hexagonal La₂O₃ (space group P3̄m1), F_O-V_La associate, charge -2, on the O site with 4 La at 2.37 to 2.45 Å, atom: F with 3 La at 2.47 to 2.50 Å and 3 O at 2.81 to 3.07 Å, part of the defect by r²SCAN ΔSCF (remark: such values missed their lab check, which had only other elements) → F 1s core-level shift with respect to F_O in the +1 charge state -0.85 eV, initial-state F 1s binding-energy shift with respect to the F_O defect with charge +1 -0.97 eV, F 1s XPS shift due to final-state effects (referenced to fluorine substituting for oxygen in the +1 charge state) 0.12 eV
TiN, geometry optimized at the r²SCAN level by HSE06 hybrid DFT → ⟨vF⟩ 9.33 ×10⁵ m/s
Si–C cleavage reaction of Si(CH₂SiH₃)₂F-CH₂SiH₃ (a cluster modeling SiC or SiCO) with HF in water, plus 3 explicit H2O, etchant conc. 1 M, proceeding associatively by ωB97M-V/C-PCM//B3LYP-D4 (remark: this method missed its lab check; the change with temperature is unreliable) → log10 of the reaction rate per bond in 1/s from the Eyring equation at 80 °C with 1 M etchant -14.0
L21 ScCu₂In, geometry optimized at the r²SCAN level by r2SCAN meta-GGA → ⟨vF⟩ 6.81 ×10⁵ m/s
β-Si₃N₄(0001) passivated by 6.0 NH₂ and 6.0 NH per nm², etch step (*N)2(*NH)Si(NH2) + H2O(g) → (*N)2(*NH)Si(OH) + NH3(g) (H2O replacing NH2), 1.50 nm² surface cell by RPBE//r²SCAN+rVV10 (remark: r2SCAN+rVV10 missed its lab check on barriers) → intrinsic activation energy (relative to the adsorbed reactant) 1.77 eV, TS energy relative to separated reactants 1.64 eV, energy barrier of the back reaction from the adsorbed products 2.18 eV
ZnO, Al_Zn-Na_Zn associate, charge 0, atom: Al with 4 O at 1.75 to 1.80 Å, part of the defect by PBEsol ΔSCF on r²SCAN geometries (remark: such values missed their lab check, which had only other elements) → Al 2p core-level shift with respect to Al_Zn in the +1 charge state -0.53 eV
Ru(0001) (clean surface), (diethylamino)trimethylsilane adsorbed, 1.01 nm² supercell by r²SCAN+rVV10 → ΔE_ads for the molecularly adsorbed state (negative = stable) -1.35 eV
amorphous InGaZnO₄ (a-InGaZnO₄), Zn atom (bonded to 5 O; 3.44 Å from the defect) at an O vacancy (charge 0; the missing O was bonded to 2 In and 1 Zn; nearest metals In at 1.8 Å, In at 1.8 Å, Zn at 2.9 Å, Zn at 3.4 Å and Ga at 3.6 Å) by HSE06 on r²SCAN geometries (remark: such values missed their lab check; a learned potential made the glass) → ⁶⁷Zn C_Q 34.8 MHz
the gas-phase dissociative ionization e⁻ + MoO2ClBr → MoO2Br + Cl⁺ + 2 e⁻ by CCSD(T)//ωB97X-D3(BJ) (remark: not checked against measurements; some of this molecule's thresholds have a large triples correction) → 0 K thermochemical threshold energy 17.09 eV
B-for-Si substitution at the B20 CoSi(001)//O-terminated α-quartz SiO₂(0001) coincidence interface, 1 solute per 1.54 nm², 8:7 surface unit cell match, twist angle 0°, SiO₂ strain 2.9% and 1.8% by DFT (PBEsol) (remark: not checked against measurements; an idealized interface, with no sites tried inside the SiO2; the partner has distorted; the host has moments that may be an artifact; the interface was relaxed in a higher electronic state) → energy change on moving the solute from a substitutional site in bulk CoSi to the most stable segregation site -1.01 eV
reaction Mo(NH)* → Mo* + NH* on Mo/N-terminated β-Mo2N(001) by r²SCAN+rVV10//rev-vdW-DF2 (remark: the same calculation in rev-vdW-DF2 missed its lab check; the program warned about an electronic state; the saddle has no imaginary mode on a rigid slab; the barrier may be too low, as DFT didn't follow the whole path) → Ea from the adsorbed reactant 0.85 eV
adsorbate-free Ag(111) surface, ordered monolayer of the thiol C8H18S (R-SH → RS* + ½ H2, R = octyl), 3.97 molecules/nm², 2 per cell by r²SCAN+rVV10 on rev-vdW-DF2 geometries (remark: not checked against measurements; without the metal adatoms that real thiolates bind) → monolayer formation energy per molecule from the uncoated substrate and the vapor (negative values favorable) -1.46 eV